## Pt2Ti2Mg (P4/mbm, no. 127)
r2SCAN results
mean density of states in a window of roughly ±0.2 eV centred on E_F: 0.517 states/eV per atom

## CrF5 (Pbcm), V substituting for Cr, 1 in 4
r2SCAN+rVV10 results
remark: doubtful
unit-cell edge length a: 7.540 angstrom
b-axis lattice constant: 7.504 angstrom